{"formula": "the gas-phase reaction SnCl3(NEt2) → SnCl3(NHEt) + C2H4", "xc": "ωB97M-V//PBE0-D3(BJ)", "remark": "not checked against measurements", "ΔH(298 K) of reaction [kJ/mol]": 79.2, "reaction Gibbs energy, Δ_rG, at T = 298 K and p = 1 bar [kJ/mol]": 29, "reaction Gibbs energy, Δ_rG, at T = 500 K and p = 1 bar [kJ/mol]": -6, "reaction Gibbs energy, Δ_rG, at T = 700 K and p = 1 bar [kJ/mol]": -41}